Calculated properties

Ru2Al3 (I4/mmm), Sn substituting for Al (next to 6 Al and 8 Ru), 1 in 15
functional: PBE
substitution energy: 1.20 eV

CoNiGeSi₃ (No. 160), Mn_Ni defect, 1 in 4
functional: PBE
mean density of states in a window of roughly ±0.4 eV centred on EF: 0.379 states/eV per atom
spin polarization near the Fermi level: -14.02 %
total spin moment per cell: 1.208 μB
largest atomic spin magnetic moment: 0.986 μB

Hf₂MoWFe₈ (No. 156)
functional: r2SCAN
mean density of states in a window of roughly ±0.4 eV centred on EF: 0.923 states/eV per atom
spin polarization near the Fermi level: 25.58 %
largest atomic spin magnetic moment: 2.466 μB

HfPtSi2 (Pmc21), Au substituting for Pt, under -1.2% of biaxial strain in the (010) plane (on the ordered crystal's own axes), 25% Au
functional: PBE
a-axis length: 3.120 Å
length of lattice vector b: 6.953 Å
cell length c: 6.082 Å
mean distance between the dopant and its 6 nearest neighbours: 2.619 Å
ΔV/V (per-atom volumes): 0.756 %

(112̄0)-oriented alpha-LiGaO₂ surface (No. 166), 5.8 Å film
functional: PBE
ionization energy: 6.01 eV

TaNbP₄ (No. 8), neutral V_Nb defect, 36-atom cell
functional: PBE
calculated ε(lowest unoccupied) − ε(highest occupied): 0.000 eV

TaNb₃N₄Br₄ (No. 156)
functional: PBE+D3(BJ)
calculated density: 6.737 g/cm³
mean nearest-neighbour (NN) spacing: 2.254 Å
a-axis length: 3.273 Å
cell length c: 22.20 Å
avg. distance from Nb to its 3 NNs: 2.247 Å
avg. distance from Ta to its 3 NNs: 2.049 Å

(010)-oriented TiPtSi₂ surface (No. 26), 19.9 Å film
functional: PBE
surface energy per unit area: 1.47 J/m^2